Simulation summary

* HfTa3C2As2 (P3m1): PBEsol stiffness matrix element C33 386.8 GPa, stiffness matrix element C44 190.2 GPa, ν_VRH 0.239, longitudinal wave velocity of the polycrystalline aggregate 5.619 km s⁻¹, polycrystalline shear wave velocity 3.288 km s⁻¹, Debye characteristic temperature from elastic data 447.9 K